Computed values

compound & case & functional & remark & Cu 2p3/2 BE (vs. E$_{F}$, one-point calibration to experiment) [eV] & E$_{B}$(Cu 2p3/2) − E$_{B}$(substrate Cu 2p3/2) [eV] \\
\hline
clean Cu(110) & surface Cu atom (bonded to H and 7 Cu; level with the adsorbate-free surface's top heavy atom; one of 2 alike) beside the adsorbed product of the step N2H4 → NHNH2* + H* (N2H4 dissociates at a bond to H), adsorbed at a surface density of 0.93 × 10¹⁴ per cm² & PBEsol ΔSCF on r2SCAN+rVV10 geometries & the product may have lower forms & 932.61 & -0.20 \\